DFT results

DFT-r2SCAN predicts that H at an interstitial site adjacent to Al-site La in sapphire (Al2O3) (charge +1, C1 symmetry, local vibrational mode: the highest of 2, mainly a stretch of O-H) has a share of the mode's kinetic energy (on the defect's H) of 0.94, a share of the mode's kinetic energy (on an O 0.98 Å from the defect's H) of 0.06 and an angle of the motion from the c axis (for the defect's H) of 39 degrees. DFT-r2SCAN predicts that Hf-site Sc adjacent to O-site C in monoclinic HfO2 (P21/c) (charge +2, at a 3-fold site of O, C1 symmetry, local vibrational mode: the 2nd highest of 2, mainly a stretch of O-C) (remark: may lie within the host's longitudinal optical band) has a share of the mode's kinetic energy (on the defect's C) of 0.59, a share of the mode's kinetic energy (on an O 1.44 Å from the defect's C) of 0.28 and a share of the mode's kinetic energy (on an O 1.37 Å from the defect's C) of 0.04. DFT-r2SCAN predicts that N at an interstitial site in 4H-CSi (4H polytype, charge +1, C1 but nearly Cs symmetry, local vibrational mode: the 3rd highest of 3, in a phonon gap) has a share of the mode's kinetic energy (on the defect's N) of 0.17, a share of the mode's kinetic energy (on a C 1.32 Å from the defect's N) of 0.15, a share of the mode's kinetic energy (on a Si 1.74 Å from the defect's N) of 0.11, a share of the mode's kinetic energy (on a nearby Si, the higher in share of 2 such) of 0.09, a share of the mode's kinetic energy (on a nearby Si, the lower in share of 2 such) of 0.09 and a share of the mode's kinetic energy (on a Si 1.76 Å from the defect's N) of 0.08. DFT-r2SCAN predicts that H at an interstitial site adjacent to Ga-site Al in GaN (charge -1, Cs symmetry, local vibrational mode: the highest of 6) has a share of the mode's kinetic energy (on the defect's H) of 0.97 and an angle of the motion from the c axis (for the defect's H) of 83 degrees. DFT-r2SCAN gives Si-site C in α-quartz O2Si (P3221) (charge 0, C2 symmetry, local vibrational mode: the 3rd highest of 6, in a phonon gap) a share of the mode's kinetic energy (on the defect's C) of 0.51, a share of the mode's kinetic energy (on an O 1.40 Å from the defect's C, the higher in share of 2 such) of 0.11, a share of the mode's kinetic energy (on an O 1.40 Å from the defect's C, the lower in share of 2 such) of 0.10 and an angle of the motion from the c axis (for the defect's C) of 30 degrees. DFT-r2SCAN predicts that B on Si's site next to interstitial H in diamond cubic Si (Fd-3m) (charge 0, C3v symmetry, local vibrational mode: the 3rd highest of 3) has a share of the mode's kinetic energy (on the defect's B) of 0.67, a share of the mode's kinetic energy (on a Si 1.61 Å from the defect's H) of 0.08, a share of the mode's kinetic energy (on a Si 2.07 Å from the defect's B, the highest in share of 3 such) of 0.06, a share of the mode's kinetic energy (on a Si 2.07 Å from the defect's B, the 2nd highest in share of 3 such) of 0.04, a share of the mode's kinetic energy (on a Si 2.07 Å from the defect's B, the 3rd highest in share of 3 such) of 0.04 and a share of the mode's kinetic energy (on the defect's H) of 0.02.